Calculations on Zr substituting for Sc (10-fold site) in Sc2RuZn4 (P4/nmm) (1 in 8) with GGA-PBEsol yield an energy of substitution of 0.29 eV.
With SOGGA, we obtain for Pb_In (9-fold site) in La₅In₃O (Fmmm) (substitution level 1/12) (remark: doubtful: it includes the strain energy of another functional's geometry) an energy of substitution of -0.44 eV.